First-principles data

Task: estimate the DFT-HSE06 result for sulfur incorporated on the oxygen sublattice (6-fold site) in monoclinic Ca4O3F2 (space group C2/m, No. 12) (1-in-9 replacement).
Answer: substitution energy E_sub 2.40 eV